Formula & Space group & Case & Functional & Remark & Result \\
\hline
Bi2Sb2Te5Se & - & sheet & PW91 & doubtful: it includes the strain energy of another functional's geometry & ΔE$_{mix}$ vs. isostructural 2D BiSbTe$_{3}$ and 2D BiSbSe$_{3}$ 14.77 meV/atom \\
ZrCr$_{3}$Al$_{2}$C$_{2}$ & P3m1, no. 156 & - & GGA-PBEsol & - & N(E) within ~0.4 eV of E$_{F}$ 0.738 states/eV per atom \\
Mg4SiGe & R-3m & - & GGA-PBE & - & calculated band-gap energy 0.2 eV \\
Mg$_{4}$Zn$_{3}$O$_{7}$ & Cm, no. 8 & neutral oxygen-site vacancy (site 1 of 7), 28-atom cell, μ$_{i}$ = μ$_{i}$(pure element) & SevenNet-l3i5 (machine-learned potential) & - & energy of formation 4.4 eV \\
ordered MgS$_{0.25}$Se$_{0.5}$Te$_{0.25}$ & Cm, no. 8 & neutral interstitial lithium, 32 atoms per supercell & r²SCAN & - & largest host-atom relaxation distance 0.184 angstrom \\
rutile vanadium dioxide & - & (001) slab, d$_{slab}$ = 5.6 Å & PET-OMat-S (machine-learned potential) & - & surface energy per unit area 1.2 J/m² \\
copper diphosphide & P2$_{1}$/c, no. 14 & (001) slab, d$_{slab}$ = 3.4 Å & GGA-PBEsol & - & average nearest-neighbour interatomic distance 2.168 angstrom; z$_{max}$ − z$_{min}$ of the slab's atomic positions 2.371 angstrom; separation of the closest pair of atoms 2.117 angstrom \\
TiVCo$_{2}$Si$_{2}$ & Pmn2$_{1}$, no. 31 & neutral titanium antisite on the vanadium site, 24-atom cell, μ$_{i}$ = μ$_{i}$(pure element) & GGA-PBE & - & energy of formation -0.7 eV \\
OsSbSe & P2$_{1}$/c, no. 14 & (010) slab, d$_{slab}$ = 9.5 Å & HSE & - & calculated band-gap energy 0.0 eV \\
ordered Sn$_{0.5}$Ge$_{0.5}$O$_{2}$ & Cmmm, no. 65 & neutral germanium-site vacancy, 24 atoms per supercell & HSE & - & calculated highest occupied to lowest unoccupied eigenvalue gap 0.000 eV; largest on-site spin moment 0.585 Bohr magnetons \\
diniobium carbide & P-3m1, no. 164 & phosphorus-for-carbon substitution, (0001)-oriented, in-plane biaxial strain of -1%, 1 of 9 sites doped & GGA-PBEsol & - & N(E) within ~0.4 eV of E$_{F}$ 0.486 states/eV per atom \\
CeCuBi & F-43m, no. 216 & (110) slab, d$_{slab}$ = 4.8 Å & GGA-PBE & - & z$_{max}$ − z$_{min}$ of the slab's atomic positions 2.953 angstrom \\